Simulation summary

compound & space group & case & functional & remark & result \\
\hline
alpha-Al2O3 & R-3c, rhombohedral & C_Al-V_O complex, spin state with total moment 1 μB for defect charge -2 and 0 μB for defect charge -3, metastable form of the defect at charge -2 & DFT-r2SCAN & it has rearranged away from the named sites; the same atoms are lower as another defect; one charge is never the lowest (negative U); a lower electronic state was found; such energies were too low in their lab check & vertical emission energy if radiative (electron capture at charge -2) 0.17 eV; vertical photoionization energy (hole release from charge -2) 6.98 eV \\
4H-SiC & - & P_Si-V_Si complex, hexagonal and quasi-cubic Si sites, net spin 3 μB at charge 0 and 2 μB at charge -1, metastable configuration at charge -1 & DFT-HSE06 & the spin is unsure; such energies were too low in their lab check & vertical emission energy if radiative (electron capture at charge 0) 1.05 eV; vertical photoionization energy (electron release from charge -1) 1.61 eV; vertical emission energy if radiative (hole capture at charge -1) 1.53 eV; vertical photoionization energy (hole release from charge 0) 2.09 eV \\
monoclinic ZrO2 & P21/c, monoclinic & Pd_Zr, total spin moment of 0 μB in the 0 charge state and 1 μB in the -1 charge state & HISS & such values missed their lab check & vertical emission energy if radiative (electron capture at charge 0) 2.14 eV; vertical photoionization energy (electron release from charge -1) 4.87 eV \\
m-HfO2 & - & Si_Hf-W_Hf complex, spin state with total moment 1 μB for defect charge +1 and 2 μB for defect charge 0, metastable form of the defect at charge +1 & DD-r2SCAN & such values missed their lab check & vertical emission energy if radiative (electron capture at charge +1) 1.96 eV; vertical photoionization energy (electron release from charge 0) 3.86 eV \\
anatase TiO2 & I41/amd & Y on Ti's site, net spin 1 μB at charge 0 and 0 μB at charge -1 & HISS & the same atoms are lower as another defect; such values missed their lab check & vertical emission energy if radiative (electron capture at charge 0) 1.16 eV \\
Si & - & B_Si-Fe_i complex, total spin moment of 4 μB in the +1 charge state and 3 μB in the 0 charge state & DFT-HSE06 & such energies were too low in their lab check & vertical emission energy if radiative (electron capture at charge +1) 0.96 eV; vertical photoionization energy (hole release from charge +1) 0.18 eV \\
β-Ga2O3 & - & Zr_Ga-V_O complex, with the Ga site 6-coordinated by O (⟨d⟩ = 2.00 Å) and the O site 3-coordinated by Ga (⟨d⟩ = 1.87 Å), net spin moment 0 μ_B at q = +1, 1 μ_B at q = 0 & DFT-HSE06 & the pair isn't bound at some charges; the host also self-traps holes; such energies were too low in their lab check & vertical emission energy if radiative (hole capture at charge 0) 2.88 eV \\
zinc-blende GaAs & F-43m & S on As's site next to a vacancy of Ga, net spin 2 μB at charge 0 and 1 μB at charge -1 & DFT-r2SCAN & the spin is unsure; depends on the cell's size; such energies were too low in their lab check & vertical emission energy if radiative (electron capture at charge 0) 0.84 eV; vertical photoionization energy (hole release from charge 0) 0.11 eV \\
ZnGaInO4 & P2/m, monoclinic & Si_Ga-V_In complex, ordered cation arrangement, at the In site with 6 O nearest neighbours, mean distance 2.19 Å, net magnetization 2 μB in charge state 0 and 1 μB in charge state -1 & DD-r2SCAN & one charge is never the lowest (negative U); the same atoms are lower as another defect; such values missed their lab check & vertical emission energy if radiative (electron capture at charge 0) 1.10 eV; vertical photoionization energy (electron release from charge -1) 3.56 eV; vertical emission energy if radiative (hole capture at charge -1) 0.52 eV; vertical photoionization energy (hole release from charge 0) 2.99 eV \\